DFT results

monoclinic HfO2 (space group P21/c), C on O's site next to C on O's site by HSE06 hybrid DFT (remark: a level of C_O–C_O may be missing) => μ_spin(q = +2) 0 μB, μ_spin(q = +1) 1 μB, μ_spin(q = 0) 0 μB, μ_spin(q = -1) 1 μB, μ_spin(q = -2) 0 μB, μ_spin(q = -4) 0 μB